Calculated properties

## NaMo₃Tc₃Te₃Se₅ (P1)
r2SCAN+rVV10 results
atomic volume: 22.2 Å³ per atom

## In₄PH₄I₅ (P2)
r2SCAN+rVV10 results
bulk modulus B_0: 13 GPa

## In₂GeS (I4̄2d)
HSE06+D3 results
atomic volume: 26.7 Å³ per atom

## MgGa3GeN5 (C2221)
DFT (r2SCAN) results
net magnetization: 0.00 μ_B/atom

## Ca₂InO(OH)₃ (R3m)
DFT (r2SCAN) results
theoretical density: 3.28 g cm⁻³
energy above the lowest-energy combination of other phases: 64 meV per atom
atomisation energy per atom: 4.42 eV per atom

## InSi₂P (P2₁/m)
r2SCAN+rVV10 results
atomic volume: 22.5 Å³ per atom

## sodium zirconium selenide (Na₃Zr₄Se₇) (R3), (022̄1) slab
DFT (r2SCAN) results
remark: perhaps lowered by a distortion
surface energy γ: 0.51 J/m2

## cesium potassium bromide (CsK₈Br) (I4/mmm), (110) slab
r2SCAN+rVV10 results
electron work function: 2.31 eV

## barium tungsten oxide (BaW₆O₁₂) (R3̄), temperature: 300, grain: 50, mass of: Ba, mass: 24.0
Boltzmann equation in r2SCAN, with Ba's mass set to 24 results
κ_l,avg (T = 300 K, grain size 50 nm, BTE/r2SCAN, mass of one species altered): 2.68 W/mK

## YSiS (P31m)
DFT (r2SCAN) results
theoretical density: 3.69 g cm⁻³
energy above the lowest-energy combination of other phases: 73 meV per atom
atomisation energy per atom: 5.40 eV per atom
DOS at E_F: 0.23 per eV per atom

## hafnium arsenide (Hf₂As₃) (P4/nmm)
DFT (r2SCAN) results
atomic volume: 19.8 Å³ per atom

## GeSbSe (Pnna)
r2SCAN+rVV10 results
bulk modulus B_0: 24 GPa